Simulation summary

PET-MAD-S 1.6 (machine-learned potential) run on Hf2MoSiC4 (P3m1), P3m1 order with 30% unlike pairs finished: elastic constant C44 = 57.35 GPa, highest zone-centre vibration of the computed cell = 779.1 cm⁻¹, energy relative to the P3m1 order with 40% unlike pairs = -1.409 meV/atom, Poisson's ratio (Hill average) = 0.317, longitudinal speed of sound in a polycrystal = 5.745 km/s, transverse speed of sound in a polycrystal = 2.973 km/s
SevenNet-0 (machine-learned potential) run on Co1 Ga1 Hf4 (P4/mcc) finished: elastic constant C44 = 27.28 GPa, Poisson's ratio (Hill average) = 0.392, longitudinal speed of sound in a polycrystal = 3.587 km/s, transverse speed of sound in a polycrystal = 1.513 km/s, elastic Debye temperature = 190.9 K
PET-MAD-S 1.6 (machine-learned potential) run on Au1 Fr1 K1 Na1 Te2 (P3m1) finished: elastic constant C44 = 9.97 GPa, Poisson's ratio (Hill average) = 0.273, longitudinal speed of sound in a polycrystal = 2.560 km/s, transverse speed of sound in a polycrystal = 1.430 km/s, elastic Debye temperature = 143.4 K
SevenNet-l3i5 (machine-learned potential) run on Co3 Sn4 (R-3m) finished: elastic constant C44 = 19.37 GPa, Poisson's ratio (Hill average) = 0.406, longitudinal speed of sound in a polycrystal = 3.786 km/s, transverse speed of sound in a polycrystal = 1.506 km/s, elastic Debye temperature = 195.1 K